Simulation summary

Formula & Space group & System & Theory & Remark & Highest phonon wavenumber at q = 0 (without LO–TO splitting) [cm-1] \\
\hline
KGdTe2 & R-3m & -0.8% uniaxial strain along [0001] & PET-OMat-S (machine-learned potential) & without LO-TO splitting & 138 \\
Mg$_3$Zn$_3$S$_2$Se$_4$ & No. 8 & +2% uniaxial strain along [010], other dimensions held & hybrid DFT (HSE06) & without LO-TO splitting & 337 \\